First-principles data

DFT (PBEsol) predicts that WRuCu2 [#40] has a modulus of rigidity (Hill average) of 82.45 GPa, a Hill Young's modulus EH of 222.7 GPa, a polycrystalline Poisson's ratio ν (Hill average) of 0.351, a longitudinal acoustic velocity (polycrystalline average) of 5.218 km s⁻¹, a polycrystalline transverse sound velocity of 2.502 km s⁻¹ and a ΘD (elastic) of 356.4 K. DFT (PBEsol) predicts that Rb4Li4Te3Se [I4mm] has a modulus of rigidity (Hill average) of 11.83 GPa, a Hill Young's modulus EH of 29.60 GPa, a maximum zone-centre vibrational frequency of the computational cell of 336.6 1/cm, a mixing energy relative to RbLiTe and RbLiSe in the P4/nmm structure of 7.692 meV atom⁻¹, a polycrystalline Poisson's ratio ν (Hill average) of 0.251 and a longitudinal acoustic velocity (polycrystalline average) of 3.046 km s⁻¹. MACE-MPA-0 (machine-learned potential) gives YLuNb2O8 [#8] a modulus of rigidity (Hill average) of 38.61 GPa, a Hill Young's modulus EH of 105.3 GPa, a polycrystalline Poisson's ratio ν (Hill average) of 0.364, a longitudinal acoustic velocity (polycrystalline average) of 5.929 km s⁻¹, a polycrystalline transverse sound velocity of 2.743 km s⁻¹ and a ΘD (elastic) of 368.3 K. SevenNet-0 (machine-learned potential) predicts that LuZrSbO6 [P312] has a modulus of rigidity (Hill average) of 66.70 GPa, a Hill Young's modulus EH of 173.0 GPa, an elastic stiffness coefficient c11 of 270.4 GPa, an elastic stiffness coefficient c12 of 132.0 GPa, an elastic stiffness coefficient c13 of 97.37 GPa and an elastic stiffness coefficient c33 of 154.5 GPa.